compound & symmetry & case & method & surface energy σ [J m-2] \\
\hline
Zn₂Ca₂P₃ & #12 & (100) surface & r²SCAN & 0.83 \\
Sr15BeCo8Nb8O48 & P1 & (100) surface, no spin & r²SCAN+U & 1.31 \\
BiPd₂Te & #187 & (112̄2) surface & r²SCAN & 0.58 \\
Li₂NaSb & #225 & (110) surface & r²SCAN+rVV10 & 0.63 \\